Simulation summary

r2SCAN+rVV10 predicts that an O atom (bonded to 3 Ir of the surface) of reacted N2O (split into N2 (on Ir) and O (on Ir)) on bare Ir(111) (coverage 0.98 per nm²) (remark: other products may be lower) has a shortest O–Ir bond length to the surface of 2.03 Å, a d_max(O–Ir_surf) of 2.04 Å and a height above the topmost non-hydrogen atom of the adsorbate-free surface of 1.3 Å.